DFT results

r2SCAN meta-GGA run on ordered Cd0.25Hg0.75S in P-43m, No. 215 finished: density = 6.729 g/cm³, mean distance to the nearest neighbour = 2.557 Å, lattice constant a = 5.924 Å, mean distance from S to its 4 nearest neighbours = 2.565 Å